DFT results

Formula; Symmetry; Functional; Result
tetragonal Pt5HgP; P4/mmm; PBEsol+SOC; "plasma frequency along the a axis 3.9 eV; c-axis plasma frequency 3.5 eV"
triclinic Cu2InAlSeS3; P1; r2SCAN; "ε∞ 7.28; ionic dielectric constant 2.47; refractive index n 2.70; birefringence Δn 0.041; reflectivity below the band gap 0.211; electronic part of the polarisability (αel) 26.5 Å³ per formula unit"